crystal & system & functional & remark & initial-state In 1s binding-energy shift (relative to its element's mean in the defect-free film) [eV] & initial-state In 1s binding-energy shift (relative to the same atom without the defect) [eV] \\
\hline
InGaZnO$_4$ (amorphous) & In atom (bonded to 4 O; to 5 O without the defect; 2.06 Å from the defect) at an O vacancy (charge 0; the missing O was bonded to 3 In; nearest metals In at 1.7 Å, In at 1.8 Å, In at 2.1 Å, Zn at 3.1 Å and In at 3.2 Å) & r2SCAN meta-GGA & not checked against measurements; a learned potential made the glass; with the core hole its sign may differ & 0.21 & 0.74 \\